AgRh$_2$Ca$_5$ (I4/mcm) by DFT-r2SCAN => average QTAIM atomic volume of Ca 16.9 Å^3, average QTAIM atomic volume of Rh 38.7 Å^3, average QTAIM atomic volume of Ag 49.9 Å^3
PbRbCsSe$_2$ (C2/m) by r2SCAN+rVV10 => average QTAIM atomic volume of Cs 40.9 Å^3, average QTAIM atomic volume of Rb 30.4 Å^3, average QTAIM atomic volume of Pb 35.1 Å^3, average QTAIM atomic volume of Se 45.5 Å^3
Pt$_4$MgP$_6$ (C2/c) by DFT-r2SCAN => average QTAIM atomic volume of Mg 7.0 Å^3, average QTAIM atomic volume of Pt 21.7 Å^3, average QTAIM atomic volume of P 15.0 Å^3
In$_9$Pt$_4$La$_{11}$ (Cmmm) by DFT-r2SCAN => average QTAIM atomic volume of La 24.4 Å^3, average QTAIM atomic volume of Pt 28.4 Å^3, average QTAIM atomic volume of In 32.8 Å^3
Bi$_2$AlTi$_8$ (C2/m) by DFT-r2SCAN => average QTAIM atomic volume of Ti 15.3 Å^3, average QTAIM atomic volume of Al 21.3 Å^3, average QTAIM atomic volume of Bi 31.0 Å^3
Sr2Rh2P (C2/c) by DFT-r2SCAN => average QTAIM atomic volume of Sr 19.4 Å^3, average QTAIM atomic volume of Rh 24.8 Å^3, average QTAIM atomic volume of P 21.7 Å^3
Rb2Si2S5 (C2/c) by r2SCAN+rVV10 => average QTAIM atomic volume of Rb 28.2 Å^3, average QTAIM atomic volume of Si 5.7 Å^3, average QTAIM atomic volume of S 35.6 Å^3
HfGeSe$_3$ (Pnma) by r2SCAN+rVV10 => average QTAIM atomic volume of Hf 13.0 Å^3, average QTAIM atomic volume of Ge 23.0 Å^3, average QTAIM atomic volume of Se 31.3 Å^3
CuFeTi$_4$ (P4/mmm) by DFT-r2SCAN => average QTAIM atomic volume of Ti 13.1 Å^3, average QTAIM atomic volume of Fe 17.5 Å^3, average QTAIM atomic volume of Cu 18.1 Å^3
ordered Cd$_{0.8}$Zn$_{0.2}$O (R3m) by DFT-r2SCAN => average QTAIM atomic volume of Cd 17.2 Å^3, average QTAIM atomic volume of Zn 11.9 Å^3, average QTAIM atomic volume of O 14.5 Å^3
NiRu3As4 (Pm) by DFT-r2SCAN => average QTAIM atomic volume of Ni 11.3 Å^3, average QTAIM atomic volume of Ru 15.0 Å^3, average QTAIM atomic volume of As 15.9 Å^3
K3Sn(HF2)F6 (C2/c) by DFT-r2SCAN => average QTAIM atomic volume of K 19.5 Å^3, average QTAIM atomic volume of Sn 9.3 Å^3, average QTAIM atomic volume of H 0.9 Å^3, average QTAIM atomic volume of F 17.2 Å^3